{"compound": "hydroxylated hexagonal La2O3(0001) (10.0 OH nm⁻²)", "system": "reaction O-H* + LaCp3 → O-La(C5H5)2* + CpH (first ligand exchange), 1.20 nm² cell", "method": "r²SCAN+rVV10", "new La-O bond length in the product [Å]": 2.49}
{"compound": "low-cristobalite SiO2(101) carrying 4.9 single (Q³) SiOH groups per 100 Å²", "system": "reaction Si-O-H* + LaCp3 → Si-O-La(C5H5)2* + CpH (next cycle's ligand exchange; following O-H* + SiCl4 → O-SiCl3* + HCl and then O-SiCl3* + H2O → O-SiCl2(OH)* + HCl and then O-SiCl2(OH)* + H2O → O-SiCl(OH)2* + HCl and then O-SiCl(OH)2* + H2O → O-Si(OH)3* + HCl; the grafted Si is bonded to one O of the surface), 1.63 nm² cell", "method": "r²SCAN+rVV10", "newly formed La–O bond distance in the final state [Å]": 2.18}